Calculated properties

At the r2SCAN+rVV10 shifted to the HSE06 gap level, AgIBr₂ (C2/m, #12) shows a real part of the refractive index for E ∥ b at 589 nm of 2.05, a n(589 nm) at 28° from the a axis of 2.13 and a refractive index (589 nm, 29° from c) of 4.63. At the r2SCAN+U shifted to the HSE06 gap level, CoInGaO4 (Imma) shows a real part of the refractive index for E ∥ a at 589 nm of 2.02, a real part of the refractive index for E ∥ b at 589 nm of 2.05 and a n (E ∥ c, λ = 589 nm) of 2.02. According to r2SCAN+rVV10 shifted to the HSE06 gap, KTbMgBr₆ (P3̄1c, #163) has a refractive index at 589 nm (E ⊥ c) of 1.81 and a n (E ∥ c, λ = 589 nm) of 1.78. At the r2SCAN shifted to the HSE06 gap level, OsSb₂ (Pnnm, #58) shows a real part of the refractive index for E ∥ a at 589 nm of 4.82, a real part of the refractive index for E ∥ b at 589 nm of 4.25 and a n (E ∥ c, λ = 589 nm) of 4.29.